Calculated properties

## Zr4CN3 in P4/mmm, neutral Zr vacancy (site 2 of 3), under +2.4% of biaxial strain in the (001) plane, 32-atom cell, from the pure elements
PET-OMat-S (machine-learned potential) results
defect formation enthalpy ΔHf: 4.44 eV